{"formula": "La3As4", "sg": "I4/mmm", "xc": "r2SCAN+rVV10", "atomic volume [Å³ per atom]": 29.4}
{"formula": "monoclinic SrCu2RhN3", "sg": "Pm, No. 6", "xc": "r2SCAN", "remark": "the magnetic order is undecided", "max. atomic moment [μB]": 0.10, "μ_0M_s [T]": 0.02, "magnitude of the spin polarization at the Fermi level [%]": 19}
{"formula": "monoclinic CrGeO3(OH)", "sg": "Cc, No. 9", "xc": "r2SCAN", "net magnetization [μB per atom]": 0.00}
{"formula": "Ge2Sb2Te2Se3", "sg": "P-3m1", "xc": "HSE06 with spin-orbit coupling", "HSE06 separation of the Weyl nodes closest to the Fermi level [Å⁻¹]": 0.00, "log₁₀ of the HSE06 free-electron density n (cm⁻³) at room temperature": 16.6}
{"formula": "orthorhombic Cs2SrSnI6", "sg": "Pmn21, No. 31", "xc": "r2SCAN", "net magnetization [μB per atom]": 0.00}
{"formula": "orthorhombic Cu2CTe3", "sg": "Imm2, No. 44", "xc": "r2SCAN+rVV10", "atomic volume [Å³ per atom]": 21.9}
{"formula": "monoclinic ScVO(PO4)", "sg": "C2/c, No. 15", "xc": "r2SCAN+U", "G [GPa]": 86, "E-modulus [GPa]": 218}
{"formula": "monoclinic KSb", "sg": "P21/c, No. 14", "xc": "HSE06", "calculated band gap [eV]": 1.23, "measured": "band gap = 0.9 eV"}